DFT results

Q: What does PBEsol+D3(BJ) give for AuAg2Cd (space group P-3m1)?
A: The V/N is 16.7 A^3/atom.